RhCo3(0001) (P6_3/mmc), 6.1 Å film | PBEsol | work function φ: 5.1 eV
Ag5F4Br (I4/m) | HSE06 | volume: 17 Å^3/atom
Sc2TiZnN (P4/mmm), neutral V_{N}, 30-atom cell | r2SCAN | average outward relaxation of the first-neighbor shell around the defect: 0.029 Å | maximum host-atom displacement: 0.057 Å
K2RuF2Cl4 (C2/m), Ca_{K}, 1 in 8 | HSE06 | theoretical electronic gap between occupied and empty levels: 0.295 eV | total spin moment m_s of the cell: 7 Bohr magnetons | largest single-site spin moment (m_max): 1.359 Bohr magnetons
scheelite-type barium tungstate (I4_1/a), Ga_{W}, 1 in 8 | HSE06 | lattice constant a: 5.663 Å | unit-cell parameter c: 12.78 Å | doped-site bond distance d_avg, averaged over the 4 nearest neighbours: 1.839 Å | relative change in volume per atom: 0.596 %
CaLa2Zn(001) (Immm), 12.3 Å film | r²SCAN+SOC | density of electronic states g(E) within roughly 0.2 eV on either side of the Fermi level: 1.284 states/eV per atom
Sn2S3Te (P3m1), Br_{S} (site 3 of 6), 1 in 18 | vdW-DF2 | density of electronic states g(E) within roughly 0.4 eV on either side of the Fermi level: 0.319 states/eV per atom
Ti2MoAl (P4/mmm), neutral V_{Ti}, 32-atom cell | MS-B86bl | density of electronic states g(E) within roughly 0.4 eV on either side of the Fermi level: 0.786 states/eV per atom
VCoNi2Si5 (Imm2), (010) surface, 5.7 Å film | LDA (remark: doubtful: it includes the strain energy of another functional's geometry) | γ_surf: 2.1 J/m2
MnFe2Ni3 (Amm2), (010) surface, 5.2 Å film | PBEsol (remark: doubtful) | DOS spin polarization near E_F: -43.83 %
La4Ti3O12 (R-3), Ag_{Ti} (site 2 of 2), 1 in 6 | PBEsol | total spin moment m_s of the cell: 1 Bohr magnetons | largest single-site spin moment (m_max): 0.355 Bohr magnetons
Zr3NbN4 (R-3m) | r2SCAN | ΔH_f: -1.7 eV/atom
Cu4Ge2S2Te3Se (P1) | PET-OMat-S (machine-learned potential) | ΔH_f: -0.2 eV/atom
Hf3Zr3RuS (P1) | r²SCAN+SOC | density of electronic states g(E) within roughly 0.4 eV on either side of the Fermi level: 0.624 states/eV per atom
La2Rh2Bi, (100) thin film, about 8 Å thick (on the ordered crystal's own axes), with Pr for the outermost La | PBEsol | density of electronic states g(E) within roughly 0.2 eV on either side of the Fermi level: 1.813 states/eV per atom | DOS spin polarization near E_F: 73.76 % | largest single-site spin moment (m_max): 1.973 Bohr magnetons
BeCdO2(110) (I-42d), 9.8 Å film | HSE03 | theoretical energy gap: 2.9 eV